Simulation summary

We ran DFT-r2SCAN on tetragonal LiCrVF<sub>6</sub> [P4<sub>2</sub>nm] and found that its theoretical direct gap E<sub>g</sub>^dir is 0.66 eV.
We ran r2SCAN+U on triclinic Fe<sub>3</sub>V<sub>5</sub>O<sub>12</sub> [P1] and found that its theoretical direct gap E<sub>g</sub>^dir is 0.63 eV.